Computed values

## LaAu2 in Imma, orthorhombic, no spin
r²SCAN+rVV10 results
formation energy per atom: -0.86 eV per atom

## NbRhSb in Pnma, orthorhombic, (100) slab
r²SCAN+rVV10 results
work function: 3.64 eV